With HSE06+D3, we obtain for lithium mercury tin telluride (Li2HgSnTe4) in I-42m a decomposition energy ΔEd (compound minus competing phases) of 27 meV atom⁻¹.